DFT results

an O vacancy with added NH near the interface of amorphous SiO2 on amorphous InGaZnO4 (model 2), 1.3 Å into the amorphous InGaZnO4 from interface 2 by HISS (remark: one site in one model; not checked against measurements) → binding energy (positive if bound) relative to a free NH radical, charge 0 before and after 4.33 eV, E$_{bind}$ relative to a free NH radical (Fermi energy at the CBM of amorphous InGaZnO$_{4}$, positive for exothermic binding) 4.33 eV
gaseous ZnCl(OEt)⁻, doublet, anion of: chloro(ethoxo)zinc by ωB97X-D3(BJ) → Zn Hirshfeld charge 0.06 e, Cl Hirshfeld charge -0.50 e, Hirshfeld group charge q(OEt) -0.56 e, Hirshfeld N$_{α}$ − N$_{β}$ for the Zn atom 0.83, Hirshfeld N$_{α}$ − N$_{β}$ for the Cl atom 0.09, integrated Hirshfeld spin density on the ethoxo ligand 0.08
In-Ga-Zn oxide (amorphous, 2:1:2 metal atomic ratio), Zn atom (bonded to 4 O at 1.93 to 2.08 Å), melt-quench model no. 4, without defects by r²SCAN (remark: such values missed their lab check; a learned potential made the glass; the sign means little, as η is near 1) → zinc-67 quadrupolar coupling C_Q 22.8 MHz, quadrupolar asymmetry 0.90
CaGa$_{2}$Al$_{2}$ in I4/mmm, tetragonal, after r2SCAN structural relaxation by r2SCAN + spin-orbit coupling → specific Sharvin conductance, (001) plane 0.285 ×10¹⁵ S/m², specific Sharvin conductance, (100) plane 0.452 ×10¹⁵ S/m², specific Sharvin conductance, (110) plane 0.456 ×10¹⁵ S/m², specific Sharvin conductance, (101) plane 0.429 ×10¹⁵ S/m², specific Sharvin conductance, (111) plane 0.446 ×10¹⁵ S/m²
amorphous In-Ga-Zn oxide (In:Ga:Zn = 5:1:6), O atom (bonded to 4 In at 2.13 to 2.56 Å), defect-free, quenched sample 1 by r2SCAN with semicore states (remark: such values missed their lab check; a learned potential made the glass) → electric quadrupole coupling constant C_Q of the O-17 nucleus 4.19 MHz
In-Ga-Zn oxide (amorphous, 1:4:1 metal atomic ratio), O atom (bonded to 3 Ga; 2.68 Å from the defect) at an O vacancy holding two H (charge 0; as two H on metals; the missing O was bonded to 3 Ga; nearest metals Ga at 1.8 Å, Ga at 2.0 Å, Ga at 2.4 Å, Ga at 2.8 Å and Zn at 3.2 Å) by HSE06 on r2SCAN geometries (remark: such values missed their lab check; a learned potential made the glass) → electric quadrupole coupling constant C_Q of the O-17 nucleus 5.23 MHz
the gas-phase dissociative electron attachment e⁻ + CF3CF=CHF → CF3CCHF + F⁻, parent molecule: (Z)-1,2,3,3,3-pentafluoropropene by CCSD(T)//ωB97X-D3(BJ) (remark: not checked against measurements) → 0 K thermochemical threshold energy 1.85 eV
SiO$_{2}$/Si$_{0.75}$Ge$_{0.25}$(110) strained to Si, Si atom (bonded to 4 O at 1.61 to 1.63 Å; 4.9 Å from the defect's centre; 5.0 Å into the amorphous SiO2 from the interface) at a Si dangling bond (backed by three O) (charge 0; spin moment 1 μB; 4.3 Å into the amorphous SiO2 from the interface) in a stack by HSE (remark: one small model of the interface) → ground-state Si partial charge from intrinsic atomic orbitals 1.84 e